First-principles data

* Ti2Ta2In (space group I4/mmm): PBEsol with spin–orbit coupling plasma energy ħω_p along a 5.2 eV, Drude plasma energy ħω_p in the c direction 1.8 eV
* RbNdSe2 (space group R-3m): r2SCAN and r2SCAN+rVV10 largest ωLO among the polar modes 199 1/cm
* Ge3Sb2O9 (space group P63/m): r2SCAN+rVV10 phonon cutoff frequency 928 1/cm, highest LO phonon frequency at Γ 928 1/cm, first moment of the normalized phonon density of states 378 1/cm, Debye temperature θD from the average phonon frequency 726 K, largest gap in the vibrational density of states (VDOS) 211 1/cm, vibrational zero-point energy 70.4 meV atom⁻¹
* TmPtAl (space group Pnma): DFT-r2SCAN plasma energy ħω_p along a 4.1 eV, b-axis plasma energy 4.1 eV, Drude plasma energy ħω_p in the c direction 3.1 eV